Calculated properties

Within r2SCAN, Cs₂NaScCl₆ double perovskite (+1% biaxial strain in the (001) plane) is found to have a strain energy of 0.865 meV atom⁻¹ and a ⟨σ_∥⟩ (tension positive) of 0.464 GPa.
Within PBEsol, Ba₆SnO₈ [No. 225] (+3% biaxial strain in the (001) plane) (remark: doubtful: two programs disagree under PBEsol) is found to have a strain energy of 15.71 meV atom⁻¹.